Task: estimate the r2SCAN+rVV10 result for double perovskite Sr2AlSbO6.
Answer: ΔHf -2.87 eV/atom

Task: estimate the r2SCAN+rVV10 result for the Cs2AgAsTe4 (131) surface in #70.
Answer: surface energy σ 0.25 J m⁻²

Q: What does r2SCAN meta-GGA give for the LiCu3Zr2O6 (11-20) surface in #193?
A: The surface energy σ is 0.84 J m⁻².

Q: What does r2SCAN meta-GGA give for Th2Pd6B in #225?
A: The shear modulus is 9 GPa and the E is 27 GPa.